Simulation summary

Calculations on an F atom (in F5Mo; bonded to Mo; F-Mo 1.85 Å) of reacted MoF6 (split into F5Mo (on Hf and O) and F (on Hf)) on monoclinic HfO2(001) after fluorination, with 7.6 F atoms/nm² in bridge sites (coverage 0.95 per nm²) with r2SCAN on r2SCAN+rVV10 geometries (remark: one of several forms of this termination; the surface is metastable, as it has a lower form; other products may be lower) yield a Bader charge of F (ground state) of -0.54 e.